Calculated properties

| Crystal | Space group | Theory | Remark | Mixing energy relative to Hf$_{2}$SSe$_{2}$Te and Ti$_{2}$SSe$_{2}$Te in the Pm structure [meV per atom] |
|---|---|---|---|---|
| Hf3TiS2Se4Te2 | Cm | PET-MAD-S 1.6 (machine-learned potential) | doubtful: it includes the strain energy of another functional's geometry | 14.70 |